DD-PBE0 on HSE06 geometries predicts that Si on Zr's site next to a vacancy of O in monoclinic ZrO2 (P21/c) (charge -1, spin 1/2, on the O site with 3 Zr at a mean 2.09 Å, about C1 symmetry, nucleus: O with 3 Zr at 2.06 to 2.12 Å, 2.89 Å from the atom with the most spin) has a ¹⁷O hyperfine coupling (A_xx + A_yy + A_zz)/3 of -31.3 MHz, a ¹⁷O dipolar hyperfine coupling T (A∥ = a_iso + 2T) of -3.21 MHz, a quadrupolar coupling constant χ of oxygen-17 of 0.99 MHz and a local spin population from Voronoi analysis of 0.039 electrons.

r²SCAN+rVV10//rev-vdW-DF2 predicts that the reaction Ru(PhEt)(chd)* → Ru(cyclo[CH2CHCHCHCHCH])(PhEt)* + H* on Ru(10-15) precovered with 11.8 H per nm² (1.69 nm² cell, PhEt: ethylbenzene, chd: 1,3-cyclohexadiene) (remark: the same calculation in rev-vdW-DF2 missed its lab check on clean surfaces' barriers; the barrier may be too low, as DFT didn't follow the whole path; any barrier to entering the layer is left out) has an apparent activation energy relative to the gas-phase reactant of -4.07 eV.

harmonic transition-state theory on r²SCAN+rVV10//rev-vdW-DF2 predicts that the reaction Ti(CH3)2Cp2* + H* → Ti(CH3)2(Cp)* + CpH* on Si-terminated C49-TiSi2(021) (axes a < c < b) (remark: the same calculation in rev-vdW-DF2 missed its lab check on barriers; the saddle is only one stage's, and another may be higher; the barrier may be far too high, as the path may not begin at the reactant's lowest pose; DFT didn't follow the whole path) has a log₁₀(k_1/s⁻¹), forward step, per site with θ = 1 for each adsorbed reactant, T = 200 °C of -9.0, a log₁₀(k_1/s⁻¹), forward step, per site with θ = 1 for each adsorbed reactant, T = 300 °C of -5.1, a log₁₀(k_1/s⁻¹), forward step, per site with θ = 1 for each adsorbed reactant, T = 400 °C of -2.3 and a log₁₀(k_−1/s⁻¹), reverse step, per site with θ = 1 for each reacting adsorbate, T = 300 °C of -5.2.

r²SCAN on r²SCAN+rVV10 geometries gives the reaction Hf-O + NH3 → Hf-NH2 + H-O of one molecule with one Hf-O bond in amorphous Hf2Si2O5N2 network (local environment of one bond selected as typical: 2.33 Å long, 5 O and 2 N on the attacked Hf, 1 Si and 2 Hf on the outgoing O, whose other bonds lie at 87° and 108° to it) (remark: the same calculation in r2SCAN+rVV10 missed its lab check on reaction energies; a learned potential made the glass; other bonds change too; the search is unsure in glasses with a metal; the attacked bond doesn't fully break) a ΔE_r with respect to the isolated gas molecule and the empty glass host (exothermic if < 0) of 1.22 eV.

r²SCAN-D4//ωB97X-D3(BJ) gives the gas-phase oxidative addition Ir(EtCp)(CO) + SiH4 → IrH(EtCp)(SiH3)(CO) (remark: the same calculation in ωB97M-V missed its lab check on activation energies; strong spin-orbit coupling is left out) a ΔH‡ (298 K, triplet path, vs. separated reactants) of -2.5 kJ mol⁻¹.

CCSD(T)//ωB97X-D3(BJ) predicts that the gas-phase dissociative ionization e⁻ + P(NMe2) → P + NMe2⁺ (rearranged) + 2 e⁻ (remark: not checked against measurements; spin-contaminated) has a thermodynamic threshold (T = 0 K) of 8.50 eV.

HSE06 (relaxed in HSE06) gives O interstitial in amorphous In-Ga-Zn-O (In:Ga:Zn = 4:1:1) (at a site where it rests at charge 0 as a peroxide ion, with O bonded to In at 2.32 Å, In at 2.35 Å, Zn at 2.49 Å, and O bonded to In at 2.24 Å, In at 2.27 Å, In at 2.62 Å) (remark: a learned potential made the glass; not checked against measurements, and a related check on crystals missed; one site in one model; includes a lasting rearrangement of the glass) an effective correlation energy U of -1.07 eV.

r2SCAN meta-GGA predicts that a Ga atom (bonded to 4 O at 1.82 to 1.88 Å) in amorphous mixed oxide of indium, gallium and zinc in the atomic proportions 10:1:1 (defect-free, melt-quenched sample 6) (remark: such values missed their lab check; a learned potential made the glass) has a ⁷¹Ga quadrupole coupling C_Q (eQV_zz/h) of 12.2 MHz and an EFG asymmetry parameter η of 0.68.

HSE06 hybrid DFT predicts that Mg-site B neighboring a vacant O site (B_Mg–Va_O) in rock-salt MgO (Q = +2, S = 1/2, point group ~Cs) has a combined contribution of all boron atoms to the net spin magnetisation of 0.02 electrons, a combined contribution of all magnesium atoms to the net spin magnetisation of 0.73 electrons and a combined contribution of all oxygen atoms to the net spin magnetisation of 0.25 electrons.

optB88-vdW//rev-vdW-DF2 predicts that the splitting of surface-bound AlH(CH3)2 into surface-bound Al(CH3)2 and H on the Al/Sc-terminated (111) face of Al3Sc already carrying 8.6 adsorbed chlorine atoms per square nanometer (supercell area of 1.16 nm²) (remark: the same calculation in rev-vdW-DF2 missed its lab check on clean surfaces' barriers; the layer rearranges into a higher form than its reference, and a lower one may exist; the saddle has no imaginary mode on a rigid slab) has a reverse activation barrier from the separately adsorbed products of 0.42 eV.

r2SCAN meta-GGA predicts that C on N's site in h-BN (P63/mmc) (net spin 0 μB at charge +1 and 1 μB at charge 0) (remark: one charge would lose its carrier to a band; such values missed their lab check) has a reorganisation energy λ for q = +1, starting at the q = 0 equilibrium geometry of 0.16 eV, an electron–phonon coupling strength (Huang–Rhys factor) in charge state +1, from the geometry of charge state 0 of 1.6, an effective phonon energy at charge +1, +1/0 configuration coordinate of 44 meV, a reorganisation energy λ for q = 0, starting at the q = +1 equilibrium geometry of 0.17 eV, an electron–phonon coupling strength (Huang–Rhys factor) in charge state 0, from the geometry of charge state +1 of 1.7 and an effective phonon energy at charge 0, +1/0 configuration coordinate of 47 meV.

RPBE predicts that O diffusion along the coincidence interface of Ru(0001) with O-terminated α-quartz SiO2(0001) (near-coincidence 13:4 cell, rotated through 13.9°, SiO2 layer under -0.9% and -0.9% in-plane strain) (remark: the same calculation in r2SCAN missed its lab check; an idealized interface; some host atoms leave their sites in the lowest form; may depend on the cell's width) has a migration activation energy E_m of the O interstitial along [2-1-10] of 2.17 eV and a migration activation energy E_m of the O interstitial along [01-10] of 2.17 eV.